Relaxed structures from a DFT study of these cases:
- interstitial H in CuAl (C2/m)
- off-center H on Al's site in CuAl (C2/m)
- H at a vacancy of Cu near Cu on Al's site in CuAl (C2/m)
- the rearranged defect that began as H on Al's site in CuAl (C2/m)
- off-center H on Cu's site in CuAl (C2/m)
- interstitial H next to a vacancy of Cu in CuAl (C2/m)

They can include metastable forms and reference structures, such as a clean host or a free molecule. Learned potentials proposed many of the starting structures, and made any amorphous part.

A periodic cell (Al120Cu119H), relaxed in r2SCAN:
240
Lattice="-8.0556 -12.1939 -5.623 -8.0556 12.1939 -5.623 15.8991 0 -5.6252" pbc="T T T"
Cu -2.425 -0.001 -15.625
Al -0.183 0.008 -14.403
Al 3.818 -4.069 -14.052
Al -2.145 -2.01 -14.099
Al -2.154 2.014 -14.09
Al 3.822 4.068 -14.05
Al 1.791 -2.014 -13.856
Al -4.186 -0.001 -13.844
Al 1.795 2.011 -13.842
Cu 5.696 -8.146 -12.589
Cu -0.291 -6.095 -12.599
Cu 5.702 -4.077 -12.593
Cu -0.293 -2.032 -12.601
Cu -6.278 0 -12.6
Cu 5.707 -0.002 -12.59
Cu -0.294 2.033 -12.599
Cu 5.703 4.073 -12.591
Cu -0.293 6.096 -12.598
Cu 5.692 8.144 -12.587
Cu 4.053 -6.101 -12.527
Cu -1.937 -4.057 -12.546
Cu -7.931 -2.031 -12.529
Cu 4.058 -2.037 -12.527
Cu -1.919 0.002 -12.54
Cu -7.93 2.032 -12.529
Cu 4.06 2.034 -12.525
Cu -1.94 4.06 -12.542
Cu 4.054 6.101 -12.525
Al 6.428 -10.23 -11.267
Al 0.398 -8.129 -11.272
Al 6.399 -6.12 -11.27
Cu -4.13 -4.059 -11.253
Al 0.402 -4.064 -11.274
Al -5.585 -2.031 -11.273
Cu 1.855 -2.032 -11.26
Al 6.399 -2.041 -11.267
Al -11.571 0.002 -11.258
Cu -4.131 0.001 -11.251
Al 0.403 0 -11.298
Al -5.586 2.031 -11.273
Cu 1.855 2.032 -11.255
Al 6.4 2.038 -11.267
Cu -4.133 4.062 -11.252
Al 0.401 4.065 -11.273
Al 6.398 6.116 -11.27
Al 0.396 8.13 -11.272
Al 6.452 10.239 -11.289
Al 3.307 -8.134 -11.222
Al -2.679 -6.093 -11.225
Cu 1.854 -6.1 -11.248
Al 3.306 -4.068 -11.22
Cu -10.122 -2.031 -11.242
Al -2.676 -2.026 -11.242
Al -8.666 0 -11.217
Al 3.308 -0.001 -11.222
Cu -10.123 2.032 -11.245
Al -2.678 2.028 -11.236
Al 3.306 4.067 -11.221
Al -2.685 6.097 -11.223
Cu 1.853 6.1 -11.245
Al 3.304 8.133 -11.219
Cu 5.643 -8.142 -9.969
Cu -0.341 -6.096 -9.963
Cu -6.325 -4.066 -9.962
Cu 5.647 -4.072 -9.965
Cu -0.34 -2.03 -9.969
Cu -6.327 0 -9.963
Cu 5.649 -0.001 -9.964
Cu -0.341 2.031 -9.968
Cu -6.327 4.066 -9.961
Cu 5.649 4.072 -9.964
Cu -0.345 6.098 -9.965
Cu 5.646 8.147 -9.975
Cu 3.99 -10.162 -9.897
Cu -1.989 -8.128 -9.898
Cu 3.999 -6.101 -9.898
Cu -1.987 -4.06 -9.904
Cu -12.299 -2.039 -9.945
Cu -7.973 -2.034 -9.895
Cu 4 -2.034 -9.9
Cu -13.935 -0.011 -9.886
Cu -1.988 0 -9.899
Cu -12.299 2.037 -9.94
Cu -7.973 2.033 -9.895
Cu 4 2.033 -9.9
Cu -1.988 4.062 -9.904
Cu 3.999 6.101 -9.898
Cu -1.995 8.132 -9.893
Cu 3.993 10.164 -9.899
Al 1.905 -10.163 -8.65
Al 1.911 -6.099 -8.651
Al -4.075 -4.065 -8.652
Al 7.897 -4.065 -8.652
Al 1.912 -2.034 -8.656
Al -4.076 -0.001 -8.651
Al 7.895 0 -8.651
Al 1.91 2.037 -8.657
Al -4.076 4.066 -8.651
Al 7.9 4.066 -8.652
Al 1.909 6.102 -8.653
Al 7.909 8.128 -8.653
Al 1.905 10.164 -8.651
Al -4.075 -8.116 -8.645
Al 7.906 -8.128 -8.649
Al -10.065 -6.104 -8.645
Al -10.054 -2.039 -8.639
Al -10.054 2.034 -8.639
Al -10.068 6.098 -8.646
Al -4.085 8.135 -8.646
Al -0.098 0 -8.45
Al -0.109 -8.13 -8.435
Al -6.093 -6.107 -8.433
Al 5.881 -6.103 -8.438
Al -0.105 -4.064 -8.44
Al 11.865 -4.067 -8.431
Al -6.091 -2.035 -8.434
Al 5.879 -2.034 -8.436
Al -12.064 -0.003 -8.421
Al 11.861 -0.003 -8.442
Al -6.09 2.033 -8.435
Al 5.881 2.034 -8.437
Al -0.11 4.066 -8.438
Al 11.872 4.062 -8.433
Al -6.092 6.101 -8.433
Al 5.882 6.105 -8.44
Al -0.109 8.129 -8.435
Al -2.131 -10.161 -8.217
Al -8.11 -8.132 -8.221
Al 3.864 -8.138 -8.224
Al -2.122 -6.094 -8.22
Al 9.856 -6.092 -8.216
Al -8.108 -4.069 -8.218
Al 3.865 -4.068 -8.22
Al -2.12 -2.029 -8.221
Al 9.846 -2.035 -8.224
Al -8.105 -0.001 -8.217
Al 3.863 0.001 -8.224
Al -2.122 2.03 -8.222
Al 9.847 2.033 -8.225
Al -8.109 4.064 -8.217
Al 3.866 4.069 -8.222
Al -2.123 6.097 -8.219
Al 9.857 6.097 -8.221
Al -8.117 8.115 -8.214
Al 3.868 8.141 -8.226
Al -2.129 10.166 -8.216
Cu -4.222 -10.166 -6.966
Cu 1.774 -8.13 -6.974
Cu -4.212 -6.101 -6.972
Cu 1.775 -4.063 -6.972
Cu -4.209 -2.034 -6.973
Cu 7.759 -2.033 -6.975
Cu 1.774 -0.002 -6.977
Cu 13.73 -0.003 -6.967
Cu -4.21 2.032 -6.973
Cu 7.76 2.034 -6.975
Cu 1.776 4.071 -6.983
Cu -4.211 6.098 -6.972
Cu 1.776 8.133 -6.976
Cu -4.217 10.165 -6.967
Cu -5.862 -8.158 -6.894
Cu 0.128 -6.098 -6.909
Cu -5.857 -4.073 -6.906
Cu 6.113 -4.068 -6.908
Cu 0.129 -2.035 -6.914
Cu 12.095 -2.033 -6.906
Cu -5.858 -0.001 -6.907
Cu 6.113 0 -6.908
Cu 0.129 2.034 -6.912
Cu 12.097 2.029 -6.909
Cu -5.858 4.068 -6.906
Cu 6.115 4.068 -6.912
Cu 0.128 6.097 -6.906
Cu -5.855 8.135 -6.895
Al 2.469 2.034 -5.671
Al 2.473 6.102 -5.654
Cu -8.053 -8.192 -5.622
Al -3.519 -8.131 -5.644
Al -0.614 -8.129 -5.596
Al -6.607 -6.117 -5.6
Cu -2.067 -6.1 -5.621
Al 2.468 -6.097 -5.648
Cu -8.054 -4.083 -5.621
Al -3.518 -4.067 -5.645
Al -0.616 -4.068 -5.606
Cu 3.917 -4.062 -5.619
Al -6.607 -2.04 -5.602
Cu -2.067 -2.031 -5.614
Al 2.466 -2.03 -5.639
Al 5.371 -2.032 -5.6
Cu 9.902 -2.033 -5.625
Cu -8.053 -0.002 -5.621
Al -3.521 0 -5.647
Al -0.614 0 -5.624
Cu 3.919 0.002 -5.626
Al 8.45 0 -5.65
Al 11.347 0 -5.603
Al -6.606 2.037 -5.601
Cu -2.067 2.032 -5.619
Al 5.374 2.034 -5.6
Cu 9.902 2.033 -5.625
Cu -8.053 4.079 -5.621
Al -3.518 4.065 -5.647
Al -0.615 4.062 -5.598
Cu 3.921 4.065 -5.622
Al -6.604 6.112 -5.596
Cu -2.066 6.097 -5.621
Al -3.522 8.13 -5.645
Al -0.615 8.129 -5.596
Cu -8.053 8.179 -5.621
Al -6.627 10.206 -5.557
Al -6.61 -10.192 -5.492
Cu 1.725 4.071 -4.356
Cu -5.898 -8.117 -4.259
Cu -4.262 -6.096 -4.337
Cu 0.078 -6.096 -4.27
Cu -5.912 -4.072 -4.273
Cu 1.722 -4.06 -4.333
Cu -4.268 -2.035 -4.342
Cu 0.075 -2.041 -4.281
Cu 7.707 -2.031 -4.338
Cu -5.915 -0.001 -4.274
Cu 1.723 0.007 -4.343
Cu 6.059 0.002 -4.269
Cu -4.264 2.032 -4.34
Cu 0.08 2.025 -4.272
Cu 7.708 2.032 -4.338
Cu -5.908 4.068 -4.273
Cu -4.259 6.095 -4.337
Cu 0.08 6.095 -4.271
Cu -5.898 8.133 -4.274
Al -2.016 -2.048 -3.009
Al 3.964 0.001 -3.023
Al -2.005 2.025 -3.009
Al 1.932 -2.023 -2.783
Al 7.946 0.001 -2.811
Al 1.983 2.048 -2.838
Al -0.116 -0.035 -2.648
Cu 2.183 -0.003 -1.239
H 0.756 0.827 -1.247

A periodic cell (Al120Cu119H), relaxed in r2SCAN:
240
Lattice="-8.0556 -12.1939 -5.623 -8.0556 12.1939 -5.623 15.8991 0 -5.6252" pbc="T T T"
Cu -2.411 0 -15.594
Al -0.16 0 -14.277
Al -2.173 -2.033 -14.064
Al -2.173 2.033 -14.064
Al 1.795 -2.033 -13.844
Al -4.19 0 -13.844
Al 1.795 2.032 -13.844
Cu 5.704 -8.122 -12.593
Cu -0.293 -6.093 -12.596
Cu 5.699 -4.06 -12.597
Cu -0.295 -2.032 -12.597
Cu -6.281 0 -12.59
Cu 5.69 0 -12.594
Cu -0.295 2.032 -12.596
Cu 5.699 4.06 -12.597
Cu -0.293 6.093 -12.597
Cu 5.704 8.123 -12.593
Cu 4.057 -6.091 -12.525
Cu -1.94 -4.063 -12.527
Cu -7.928 -2.032 -12.532
Cu 4.047 -2.031 -12.53
Cu -1.942 0 -12.532
Cu -7.928 2.032 -12.533
Cu 4.047 2.031 -12.53
Cu -1.94 4.063 -12.527
Cu 4.057 6.091 -12.525
Al 6.38 -10.168 -11.287
Al 0.402 -8.131 -11.278
Al 6.403 -6.088 -11.267
Al 0.399 -4.063 -11.27
Al -5.591 -2.031 -11.264
Al 6.406 -2.024 -11.28
Al -11.576 0 -11.273
Al 0.397 0 -11.27
Al -5.591 2.031 -11.264
Al 6.406 2.025 -11.28
Al 0.4 4.063 -11.27
Al 6.403 6.088 -11.267
Al 0.402 8.131 -11.278
Al 6.379 10.168 -11.288
Al 3.309 -8.132 -11.234
Al -2.681 -6.095 -11.22
Cu 1.855 -6.097 -11.247
Cu -4.136 -4.062 -11.241
Al 3.305 -4.063 -11.222
Cu -10.121 -2.03 -11.246
Al -2.684 -2.031 -11.22
Cu 1.85 -2.032 -11.247
Al -8.666 0 -11.219
Cu -4.137 0 -11.244
Al 3.298 0 -11.223
Cu -10.121 2.03 -11.246
Al -2.684 2.03 -11.22
Cu 1.85 2.032 -11.247
Cu -4.136 4.062 -11.241
Al 3.305 4.063 -11.222
Al -2.681 6.095 -11.22
Cu 1.855 6.097 -11.247
Al 3.309 8.132 -11.235
Cu 5.648 -8.13 -9.969
Cu -0.341 -6.096 -9.962
Cu -6.331 -4.064 -9.964
Cu 5.654 -4.057 -9.969
Cu -12.322 -2.032 -9.966
Cu -0.346 -2.032 -9.958
Cu 5.639 0 -9.974
Cu -12.322 2.032 -9.966
Cu -0.346 2.032 -9.958
Cu -6.33 4.064 -9.964
Cu 5.654 4.057 -9.969
Cu -0.341 6.096 -9.962
Cu 5.648 8.13 -9.969
Cu 4.001 -10.161 -9.903
Cu -1.986 -8.131 -9.9
Cu 4.002 -6.097 -9.899
Cu -1.995 -4.062 -9.887
Cu -7.977 -2.031 -9.89
Cu 4 -2.031 -9.901
Cu -13.97 0 -9.897
Cu -6.324 0 -9.933
Cu -1.99 0 -9.893
Cu -7.977 2.031 -9.89
Cu 4 2.031 -9.901
Cu -1.995 4.062 -9.887
Cu 4.002 6.098 -9.899
Cu -1.986 8.131 -9.9
Cu 4.001 10.161 -9.904
Al 1.912 -10.162 -8.652
Al -4.076 -8.128 -8.652
Al 7.898 -8.127 -8.651
Al 1.914 -6.097 -8.652
Al 7.893 -4.08 -8.659
Al 1.911 -2.03 -8.652
Al 7.976 -0.001 -8.744
Al 1.911 2.03 -8.652
Al 7.893 4.08 -8.658
Al 1.914 6.097 -8.652
Al -4.076 8.128 -8.652
Al 7.898 8.127 -8.651
Al 1.912 10.162 -8.652
Al -10.061 -6.085 -8.649
Al -4.085 -4.057 -8.636
Al -10.07 -2.033 -8.65
Al -4.074 0 -8.643
Al -10.07 2.033 -8.65
Al -4.085 4.057 -8.636
Al -10.061 6.085 -8.649
Al 11.734 0 -8.523
Al -0.105 -8.13 -8.437
Al -6.093 -6.092 -8.431
Al 5.88 -6.099 -8.436
Al -12.084 -4.061 -8.433
Al -0.108 -4.064 -8.433
Al -6.103 -2.043 -8.416
Al 5.885 -2.034 -8.443
Al -12.086 0 -8.436
Al -0.105 0 -8.434
H 9.857 0.003 -8.387
Al -6.102 2.043 -8.417
Al 5.886 2.034 -8.444
Al -12.084 4.061 -8.433
Al -0.108 4.064 -8.433
Al -6.093 6.092 -8.431
Al 5.88 6.099 -8.436
Al -0.105 8.13 -8.437
Al -2.123 -10.162 -8.223
Al -8.109 -8.127 -8.223
Al 3.867 -8.131 -8.222
Al -2.123 -6.096 -8.219
Al 9.859 -6.087 -8.216
Al -8.106 -4.062 -8.211
Al 3.869 -4.061 -8.224
Al 9.868 -2.08 -8.204
Al -2.131 -2.03 -8.209
Al -8.126 0 -8.214
Al 3.873 0 -8.221
Al -2.131 2.03 -8.209
Al 9.868 2.078 -8.204
Al -8.106 4.062 -8.211
Al 3.869 4.061 -8.224
Al -2.123 6.096 -8.219
Al 9.859 6.087 -8.216
Al -8.109 8.127 -8.223
Al 3.867 8.131 -8.222
Al -2.123 10.162 -8.223
Cu -4.213 -10.163 -6.976
Cu 1.778 -8.13 -6.975
Cu -4.213 -6.096 -6.971
Cu 1.779 -4.064 -6.975
Cu 7.774 -2.023 -6.991
Cu 1.779 0 -6.975
Cu 13.703 0 -7.01
Cu 7.774 2.023 -6.99
Cu 1.779 4.064 -6.975
Cu -4.213 6.096 -6.971
Cu 1.778 8.13 -6.976
Cu -4.213 10.163 -6.976
Cu -5.859 -8.129 -6.907
Cu 0.133 -6.098 -6.908
Cu 6.122 -4.063 -6.91
Cu -5.862 -4.048 -6.883
Cu -4.228 -2.013 -6.94
Cu 0.131 -2.032 -6.907
Cu 12.097 -2.026 -6.938
Cu -5.88 0 -6.94
Cu 6.149 0 -6.95
Cu -4.228 2.014 -6.94
Cu 0.131 2.032 -6.907
Cu 12.098 2.026 -6.938
Cu -5.862 4.048 -6.883
Cu 6.122 4.063 -6.91
Cu 0.133 6.098 -6.908
Cu -5.859 8.129 -6.907
Al -3.516 -8.133 -5.652
Al -3.516 8.133 -5.652
Al -6.608 -10.163 -5.599
Cu -8.056 -8.131 -5.623
Al -0.612 -8.131 -5.598
Al -6.606 -6.093 -5.602
Cu -2.063 -6.1 -5.623
Al 2.473 -6.097 -5.649
Al -3.51 -4.068 -5.649
Al -0.609 -4.067 -5.598
Cu 3.928 -4.062 -5.628
Cu -8.042 -4.044 -5.623
Cu -2.063 -2.033 -5.624
Al 2.475 -2.031 -5.649
Al 5.386 -2.026 -5.611
Cu 9.911 -2.031 -5.625
Cu -8.041 0 -5.613
Al -3.56 0 -5.591
Al -0.625 0 -5.6
Cu 3.929 0 -5.631
Al 8.456 0 -5.643
Al 11.371 0 -5.607
Cu -2.063 2.033 -5.624
Al 2.475 2.031 -5.649
Al 5.386 2.026 -5.611
Cu 9.911 2.031 -5.625
Cu -8.042 4.044 -5.623
Al -3.509 4.068 -5.65
Al -0.609 4.067 -5.598
Cu 3.928 4.062 -5.628
Al -6.606 6.093 -5.602
Cu -2.063 6.1 -5.623
Al 2.473 6.097 -5.649
Cu -8.056 8.131 -5.623
Al -0.612 8.131 -5.598
Al -6.608 10.163 -5.598
Al -6.554 -1.948 -5.489
Al -6.553 1.949 -5.49
Cu -5.911 -8.126 -4.273
Cu -4.261 -6.108 -4.345
Cu 0.084 -6.1 -4.273
Cu -5.904 -4.061 -4.268
Cu 1.733 -4.067 -4.341
Cu -4.24 -2.056 -4.312
Cu 0.083 -2.034 -4.278
Cu 7.717 -2.033 -4.342
Cu 1.723 0 -4.341
Cu 6.07 0 -4.282
Cu 0.083 2.034 -4.278
Cu 7.716 2.033 -4.341
Cu -4.24 2.056 -4.312
Cu -5.904 4.06 -4.268
Cu 1.733 4.067 -4.341
Cu -4.261 6.108 -4.345
Cu 0.084 6.1 -4.273
Cu -5.911 8.126 -4.273
Al -2.004 -2.036 -3.029
Al 3.976 0 -3.033
Al -2.004 2.035 -3.029
Al -4 -4.091 -2.821
Al 1.959 -2.031 -2.812
Al 7.949 0 -2.811
Al 1.959 2.031 -2.812
Al -3.999 4.091 -2.821
Al -0.073 0 -2.598
Cu 2.192 0 -1.286
Cu -0.011 0 -0.009

A periodic cell (Al120Cu119H), relaxed in r2SCAN:
240
Lattice="-8.0556 -12.1939 -5.623 -8.0556 12.1939 -5.623 15.8991 0 -5.6252" pbc="T T T"
Cu -2.412 -0.013 -15.603
Al -0.159 -0.002 -14.278
Al -2.167 -2.033 -14.065
Al -2.169 2.025 -14.063
Al 1.796 -2.034 -13.845
Al -4.18 -0.005 -13.827
Al 1.798 2.031 -13.845
Cu 5.698 -8.129 -12.596
Cu -0.292 -6.099 -12.6
Cu 5.696 -4.068 -12.599
Cu -0.292 -2.033 -12.596
Cu -6.28 0 -12.597
Cu 5.695 0 -12.599
Cu -0.29 2.034 -12.598
Cu 5.699 4.062 -12.598
Cu -0.285 6.106 -12.596
Cu 5.697 8.114 -12.607
Cu 4.051 -6.104 -12.532
Cu -1.934 -4.063 -12.526
Cu -7.926 -2.031 -12.523
Cu 4.05 -2.034 -12.531
Cu -1.931 -0.001 -12.522
Cu -7.926 2.031 -12.535
Cu 4.05 2.035 -12.532
Cu -1.936 4.065 -12.53
Cu 4.051 6.109 -12.538
Al 6.399 -10.159 -11.274
Al 0.41 -8.137 -11.274
Al 6.394 -6.097 -11.267
Al 0.404 -4.066 -11.273
Al -5.586 -2.031 -11.272
Al 6.39 -2.032 -11.273
Al -11.577 -0.001 -11.272
Al 0.405 0.001 -11.271
Al -5.585 2.032 -11.274
Al 6.392 2.032 -11.272
Al 0.409 4.07 -11.274
Al 6.395 6.096 -11.276
Al 0.436 8.142 -11.285
Al 3.366 8.186 -11.281
Al 6.313 10.165 -11.329
Al 3.306 -8.141 -11.225
Al -2.682 -6.095 -11.224
Cu 1.855 -6.101 -11.248
Cu -4.133 -4.064 -11.248
Al 3.306 -4.067 -11.224
Cu -10.125 -2.033 -11.246
Al -2.68 -2.032 -11.218
Cu 1.855 -2.033 -11.247
Al -8.672 0 -11.219
Cu -4.133 0 -11.24
Al 3.308 0.001 -11.223
Cu -10.123 2.033 -11.246
Al -2.682 2.032 -11.225
Cu 1.856 2.035 -11.247
Cu -4.132 4.066 -11.246
Al 3.311 4.073 -11.222
Al -2.68 6.099 -11.22
Cu 1.866 6.109 -11.246
Cu 7.837 8.135 -11.248
Cu 7.841 12.189 -11.247
Cu 5.65 -8.129 -9.962
Cu -0.341 -6.098 -9.967
Cu -6.329 -4.066 -9.961
Cu 5.643 -4.066 -9.968
Cu -12.323 -2.034 -9.965
Cu -0.34 -2.032 -9.963
Cu -6.329 0.002 -9.958
Cu 5.65 -0.001 -9.962
Cu -12.318 2.031 -9.962
Cu -0.34 2.034 -9.963
Cu -6.327 4.064 -9.965
Cu 5.65 4.066 -9.962
Cu -0.337 6.104 -9.969
Cu 5.64 8.143 -9.986
Cu 4.004 -10.153 -9.891
Cu -1.987 -8.129 -9.899
Cu 3.999 -6.1 -9.898
Cu -1.986 -4.064 -9.895
Cu -7.979 -2.033 -9.893
Cu 3.998 -2.033 -9.897
Cu -13.966 -0.001 -9.896
Cu -1.986 0.002 -9.893
Cu -7.976 2.032 -9.898
Cu 4.002 2.033 -9.898
Cu -1.988 4.065 -9.897
Cu 4.001 6.113 -9.907
Cu -1.99 8.133 -9.895
Cu 3.99 10.158 -9.869
Al 1.913 -10.167 -8.653
Al -4.077 -8.13 -8.652
Al 7.902 -8.126 -8.651
Al -10.065 -6.097 -8.651
Al 1.911 -6.096 -8.651
Al -4.074 -4.067 -8.651
Al 7.88 -4.095 -8.663
Al -10.07 -2.033 -8.651
Al 7.899 0.001 -8.652
Al -10.066 2.03 -8.651
Al 7.901 4.064 -8.652
Al -10.061 6.087 -8.651
Al 1.915 6.104 -8.657
Al 7.894 8.129 -8.658
Al 1.902 10.17 -8.662
Al 1.909 -2.032 -8.648
Al -4.073 0.003 -8.646
Al 1.911 2.033 -8.65
Al -4.077 4.068 -8.65
Al -4.084 8.132 -8.65
Al -0.104 -8.127 -8.437
Al -6.093 -6.101 -8.44
Al 5.877 -6.099 -8.43
Al -12.085 -4.066 -8.434
Al -0.106 -4.063 -8.432
Al -6.087 -2.033 -8.443
Al 5.882 -2.035 -8.437
Al 11.859 -0.073 -8.4
Al -12.085 -0.001 -8.434
Al -0.108 -0.001 -8.431
Al -6.094 2.036 -8.435
Al 5.882 2.033 -8.434
Al -12.082 4.067 -8.434
Al -0.104 4.067 -8.439
Al -6.095 6.097 -8.432
Al 5.879 6.107 -8.441
Al -0.095 8.139 -8.448
Al -0.111 12.189 -8.432
Al 9.805 -2.065 -8.301
Al -2.125 -10.162 -8.219
Al -8.11 -8.128 -8.221
Al 3.867 -8.129 -8.219
Al -2.121 -6.098 -8.22
Al 9.859 -6.098 -8.22
Al -8.112 -4.061 -8.22
Al 3.866 -4.065 -8.219
Al -2.122 -2.033 -8.216
Al -8.113 -0.004 -8.219
Al 3.862 0.001 -8.221
Al -2.122 2.035 -8.216
Al 9.852 2.028 -8.224
Al -8.109 4.062 -8.22
Al 3.865 4.072 -8.225
Al -2.12 6.104 -8.223
Al 9.853 6.095 -8.223
Al -8.122 8.134 -8.221
Al 3.868 8.139 -8.222
Al -2.124 10.158 -8.219
Cu -4.213 -10.161 -6.973
Cu 1.777 -8.128 -6.974
Cu -4.213 -6.1 -6.976
Cu 1.776 -4.064 -6.972
Cu -4.215 -2.033 -6.961
Cu 7.764 -2.03 -6.975
H 10.842 -1.172 -7.014
Cu 1.774 0 -6.972
Cu 13.763 0.025 -6.985
Cu -4.213 2.034 -6.973
Cu 7.765 2.03 -6.972
Cu 1.776 4.065 -6.975
Cu -4.211 6.096 -6.974
Cu 1.776 8.131 -6.972
Cu -4.218 10.16 -6.975
Cu -5.858 -8.131 -6.91
Cu 0.13 -6.096 -6.906
Cu -5.86 -4.071 -6.914
Cu 6.124 -4.06 -6.901
Cu 0.129 -2.032 -6.9
Cu -5.861 0.004 -6.912
Cu 6.109 0 -6.91
Cu 0.126 2.031 -6.905
Cu 12.099 2.005 -6.924
Cu -5.858 4.064 -6.905
Cu 6.116 4.068 -6.911
Cu 0.131 6.1 -6.915
Cu -5.867 8.13 -6.904
Al -3.517 -4.071 -5.659
Cu 9.954 -2.015 -5.68
Al -3.521 0.001 -5.654
Al 2.471 6.098 -5.652
Al -3.521 8.129 -5.65
Al -6.602 -10.162 -5.596
Cu -8.054 -8.13 -5.624
Al -3.522 -8.127 -5.644
Al -0.615 -8.13 -5.6
Al -6.599 -6.102 -5.603
Cu -2.066 -6.098 -5.624
Al 2.471 -6.095 -5.647
Cu -8.054 -4.063 -5.624
Al -0.615 -4.062 -5.592
Cu 3.921 -4.062 -5.624
Al -6.605 -2.032 -5.63
Cu -2.066 -2.034 -5.62
Al 2.461 -2.032 -5.639
Al 5.369 -2.03 -5.599
Cu -8.056 0.001 -5.626
Al -0.617 -0.004 -5.589
Cu 3.918 0 -5.622
Al 8.438 0.004 -5.628
Al 11.439 -0.025 -5.589
Al -6.599 2.032 -5.594
Cu -2.069 2.028 -5.615
Al 2.47 2.033 -5.649
Al 5.376 2.032 -5.6
Cu 9.92 2.004 -5.625
Cu -8.054 4.064 -5.623
Al -3.522 4.06 -5.642
Al -0.615 4.065 -5.602
Cu 3.924 4.066 -5.627
Al -6.605 6.097 -5.596
Cu -2.067 6.096 -5.625
Al -0.615 8.13 -5.604
Al -6.618 10.161 -5.594
Cu 7.715 -2.033 -4.352
Cu -5.907 -8.128 -4.273
Cu -4.258 -6.087 -4.33
Cu 0.083 -6.099 -4.277
Cu -5.909 -4.073 -4.276
Cu 1.721 -4.064 -4.337
Cu -4.253 -2.038 -4.341
Cu -5.904 -0.006 -4.277
Cu 1.723 0 -4.339
Cu 6.063 0 -4.272
Cu -4.256 2.016 -4.319
Cu 0.086 2.036 -4.28
Cu 7.715 2.036 -4.334
Cu -5.907 4.061 -4.272
Cu 1.729 4.066 -4.343
Cu -4.262 6.096 -4.339
Cu 0.079 6.098 -4.277
Cu -5.911 8.128 -4.273
Cu 0.04 -2.032 -4.243
Al 3.974 -0.005 -3.026
Al -1.999 2.041 -3.023
Al -2.082 -2.026 -2.931
Al -4.015 -4.029 -2.812
Al 1.945 -2.032 -2.807
Al 1.961 2.031 -2.812
Al -4.027 4.058 -2.81
Al -0.058 -0.001 -2.597
Cu 2.194 -0.001 -1.281
